Crystal & Symmetry & Theory & Band gap pressure coefficient [meV/GPa] & Calculated band gap volume deformation potential [eV] & Calculated direct band gap deformation potential ∂Eg,dir/∂ln V [eV] & Logarithmic derivative of the magnetic moment with respect to volume & Bulk modulus [GPa] \\
\hline
ZnCoF₆ & R3̄, No. 148 & r²SCAN+U & -36.1 & 1.44 & 1.23 & 0.26 & 40.0 \\